Computed values

RPBE ΔSCF on r2SCAN+rVV10 geometries predicts that a surface Pt atom (bonded to 9 Pt, and to C of the adsorbate; 0.1 Å above the adsorbate-free surface's top heavy atom; one of 2 alike) beside the adsorbed product of the step CoCp(CO)2 → Co(C5H5)(CO)* + CO* on bare Pt(111) (coverage 0.94 per nm²) (remark: its lab check passed, but had no case like this; not fully relaxed in its magnetic state; the product may have lower forms) has a core-level Pt 4f7/2 binding energy (from the Fermi level, calibrated to one measured line) of 71.49 eV and a core-level Pt 4f7/2 binding-energy shift (relative to the substrate's own line) of 0.43 eV.